Calculated properties

1. Y2(CN2)3 (space group C2/m), H_i: DFT-r2SCAN volume that one added H atom takes up 1.4 Å³, change of the cell's net moment with one H atom added 0.00 μB
2. WTc2Si (space group Fm-3m), (211) surface: DFT-r2SCAN surface energy 2.96 J/m2
3. Sb4Se3S3 (space group Pmc21), Cr on Sb's site: the study of a defect (r2SCAN+rVV10, against HSE06's band edges) defect's formation energy in mid-gap, under the growth that favours it 1.13 eV
4. LuMnSn2 (space group Pbam), (001) surface: DFT-r2SCAN (remark: on (001), next to Lu and Mn) energy of H2O's fragments side by side in r2SCAN -2.61 eV